r2SCAN gives an O atom (bonded to 1 In, 1 Ga and 1 Zn; 3.27 Å from the defect) at an O vacancy (charge +2; the missing O was bonded to 2 Ga and 1 Zn; nearest metals Ga at 2.2 Å, Zn at 2.3 Å, Ga at 2.6 Å, Zn at 3.0 Å and Ga at 3.3 Å) in low-density a-InGaZnO4 (ρ = 5.24 g/cm³) (remark: not checked against measurements; a learned potential made the glass; the structure isn't a minimum in HSE06; includes a lasting rearrangement of the glass; without the cell's charged background, about 0.2 eV higher per unit of positive charge; with the core hole its sign may differ) an initial-state O 1s binding-energy shift (relative to its element's mean in the defect-free film) of -0.66 eV and an initial-state O 1s binding-energy shift (relative to the same atom without the defect) of -0.61 eV.